{"formula": "amorphous Si44O66 cell representing SiOₓ at x = 1.5", "case": "reaction Si-O + HF → Si-F + H-O of one molecule with one Si-O bond, mean over 3 typical bonds", "xc": "rev-vdW-DF2 on r2SCAN+rVV10 geometries", "remark": "the same calculation in r2SCAN+rVV10 missed its lab check on reaction energies; the glass is a bond-switching model", "reaction energy ΔE referenced to the isolated molecule and the bare glass, negative if favorable [eV]": 0.36}
{"formula": "polar o-phase (Pca21) Hf0.5Zr0.5O2 (111) film with 5 layers of metal ions and vacuum on both sides", "case": "polar axis c, Hf and Zr in alternate planes, in-plane lattice relaxed, with areas as cut, bare", "xc": "r2SCAN+rVV10", "remark": "not checked against measurements", "mean QTAIM charge of the cations in cation plane 1 from the surface at the positive end of the polarization [e]": 2.64, "mean QTAIM charge of the cations in cation plane 2 from the surface at the positive end of the polarization [e]": 2.67, "mean QTAIM charge of the cations in cation plane 3 from the surface at the positive end of the polarization [e]": 2.67, "mean QTAIM charge of the cations in cation plane 4 from the surface at the positive end of the polarization [e]": 2.67, "mean QTAIM charge of the cations in cation plane 5 from the surface at the positive end of the polarization [e]": 2.64}